1. scission of surface-bound HfH(NH2)Cl2 into surface-bound HfHCl2 and NH2 on the Hf/N termination of HfN(100): rev-vdW-DF2 d(Hf–N) at the transition state for the bond being cleaved 3.24 angstrom, magnitude of the TS imaginary frequency with the slab atoms held fixed 133 cm⁻¹, transition-state net Bader charge of the adsorbate -1.17 e, change in forward activation energy on including zero-point energy -0.02 eV